Calculated properties

According to optB88-vdW//rev-vdW-DF2, atomic H adsorbed on Mo(321) precovered with 5.4 SiCl per nm² (1.11 nm² cell) (remark: the same calculation in rev-vdW-DF2 missed its lab check on clean surfaces; an adsorbed state may be short-lived; the layer is metastable) has a formation energy (against H2(g)) of -0.56 eV and a change in adsorption energy from the clean surface (positive if weaker) of 0.19 eV. At the r²SCAN+rVV10//rev-vdW-DF2 level, tailed-C7 adsorbed on Ru(10-15) (tailed-C7: a ring of six bare carbon atoms with a seventh on it) (remark: the same calculation in rev-vdW-DF2 missed its lab check) shows a formation energy (against CH4(g) and H2(g)) of 11.43 eV. At the RPBE//rev-vdW-DF2 level, O* on Rh(111) with 4.0 pre-adsorbed CHC* per nm² (1.01 nm² of surface per periodic cell) (remark: the same calculation in rev-vdW-DF2 missed its lab check on clean surfaces; the surface itself rearranges) shows a formation energy (against H2O(g) and H2(g)) of 0.87 eV and a change in adsorption energy from the clean surface (positive if weaker) of 0.26 eV. At the r²SCAN+rVV10//rev-vdW-DF2 level, SiCl adsorbed on the silicon-terminated (112) face of tetragonal MoSi<sub>2</sub> already covered with 12.1 oxygen atoms per square nanometer (1.24 nm² of surface per periodic cell) (remark: the same calculation in rev-vdW-DF2 missed its lab check on clean surfaces; the surface itself rearranges; the layer rearranges into a lower form than its reference; may include a further rebuilding of the surface) shows a formation energy (against SiH4(g), HCl(g) and H2(g)) of -0.22 eV and a change in adsorption energy from the clean surface (positive if weaker) of 0.91 eV. According to HISS, interstitial H in amorphous In-Ga-Zn oxide (In:Ga:Zn = 1:3:2) (mean over sites, Fermi level at the conduction band minimum, against ½H2) (remark: a learned potential made the glass; not checked against measurements) has a formation energy (charge +1) of 0.05 eV and a formation energy (charge -1, counting only the hydride at -1) of 0.56 eV. According to HSE06 (relaxed in HSE06), Cl on O's site in amorphous InGaZnO4 of low density (5.53 g/cm³) (at an O site originally bonded to Ga at 1.87 Å, In at 2.11 Å, In at 2.24 Å, In at 2.42 Å, Fermi level at the conduction band minimum, against ½Cl2 and ½O2) (remark: a learned potential made the glass; not checked against measurements; one site in one model; includes a lasting rearrangement of the glass) has a formation energy (charge +1) of 2.58 eV. At the r2SCAN meta-GGA level, an N vacancy near the Si<sub>3</sub>N<sub>4</sub>/Al<sub>0.25</sub>Ga<sub>0.75</sub>N interface, polar faces of Al<sub>0.25</sub>Ga<sub>0.75</sub>N (5.3 Å inside the a-Si<sub>3</sub>N<sub>4</sub> layer, measured from interface 2 with the N-face (000-1) of Al<sub>0.25</sub>Ga<sub>0.75</sub>N, site bonded to 3 Si atoms, with the Fermi level at the Al<sub>0.25</sub>Ga<sub>0.75</sub>N VBM and the N<sub>2</sub> molecule as the chemical-potential reference) (remark: one site in one model; a lower state of another sort isn't counted; not checked against measurements) shows a formation energy (charge 0) of 3.03 eV. According to r²SCAN+rVV10//rev-vdW-DF2, CH<sub>3</sub>CH(CH<sub>3</sub>)NCHCO on Ni(111) (remark: the same calculation in rev-vdW-DF2 missed its lab check) has a formation energy (against CH4(g), NH3(g), H2O(g) and H2(g)) of 5.03 eV. According to HSE06 hybrid DFT, V_O in a-Ga<sub>2</sub>O<sub>3</sub> (mean over 26 sites with 3 Ga around the O site, Fermi level at the conduction band minimum, against ½O2) (remark: a learned potential made the glass; not checked against measurements) has a formation energy (charge 0) of 3.98 eV. At the optB88-vdW//rev-vdW-DF2 level, CH3C(C)NCHCHN adsorbed on Al/Ni-terminated NiAl(110) (remark: the same calculation in rev-vdW-DF2 missed its lab check) shows a formation energy (against CH4(g), NH3(g) and H2(g)) of 6.03 eV. At the r²SCAN+rVV10//rev-vdW-DF2 level, CHCHNH2 adsorbed on Si-terminated NiSi2(111) (remark: the same calculation in rev-vdW-DF2 missed its lab check) shows a formation energy (against CH4(g), NH3(g) and H2(g)) of 2.32 eV. According to RPBE//rev-vdW-DF2, CoH adsorbed on Si-terminated CoSi2(111) (remark: the same calculation in rev-vdW-DF2 missed its lab check) has a formation energy (against Co(s) and H2(g)) of -0.45 eV. At the RPBE//rev-vdW-DF2 level, the cyclic adsorbate cyclo[CCHCH(O)CHCH] on a W(110) slab (remark: the same calculation in rev-vdW-DF2 missed its lab check; some starts fell apart, so it may be short-lived) shows a formation energy (against H2O(g), CH4(g) and H2(g)) of 5.86 eV. According to RPBE//rev-vdW-DF2, the cyclic adsorbate cyclo[CCCH(O)CHCH] on an Ir(211) slab (remark: the same calculation in rev-vdW-DF2 missed its lab check) has a formation energy (against H2O(g), CH4(g) and H2(g)) of 7.72 eV. At the HSE06 hybrid DFT level, an interstitial O<sub>2</sub> molecule in amorphous In-Ga-Zn oxide (In:Ga:Zn = 2:1:1) (adjacent to a void, where the 0 charge state is a spin-triplet O<sub>2</sub> molecule with one O coordinated to Zn at 2.43 Å and the other to no cation, E<sub>F</sub> at the conduction band edge, with respect to gaseous O<sub>2</sub>) (remark: a learned potential made the glass; not checked against measurements, and a related check on crystals missed; without dispersion; one site in one model) shows a formation energy (charge 0) of 0.47 eV, a formation energy (charge -1) of 0.36 eV and a formation energy (charge -2) of -0.48 eV. At the rev-vdW-DF2 level, W(CH<sub>3</sub>)<sub>3</sub> adspecies on the Si termination of tetragonal WSi<sub>2</sub>(112) (remark: this method missed its lab check; some starts fell apart, so it may be short-lived) shows a formation energy (against W(s), CH4(g) and H2(g)) of 2.63 eV. At the rev-vdW-DF2 level, Ir(cyclo[CH2CH2CHCHCH2CHCHCH]) adsorbed on Al/Ir-terminated IrAl(110) (remark: this method missed its lab check) shows a formation energy (against Ir(s), CH4(g) and H2(g)) of 7.50 eV.